First-principles data

Crystal  Space group  System  Functional  Remark  ⁷³Ge hyperfine principal value A1 (ordered by increasing magnitude) [MHz]  ⁷³Ge hyperfine principal value A2 (ordered by magnitude) [MHz]  Principal component of A(⁷³Ge) with the largest absolute value [MHz]
diamond-cubic Ge  Fd-3m  nearest-neighbor Si_Ge–N_Ge pair, at the measured lattice, charge 0, spin 1/2, about Cs symmetry, nucleus: Ge with 4 Ge at 2.45 Å, 4.0 Å from the atom with the most spin  HSE06 hybrid DFT  the isotropic part lacks core polarization  -13.6  -14.1  -20.0
tetragonal GeO2  -  As_Ge defect, charge 0, spin 1/2, about D2h symmetry, nucleus: Ge with 6 O at 1.88 to 1.91 Å, 3.45 Å from the atom with the most spin, mean of 4 alike  HSE06 hybrid DFT  this charge is never the stable one; the isotropic part lacks core polarization  -13.9  -14.0  -14.8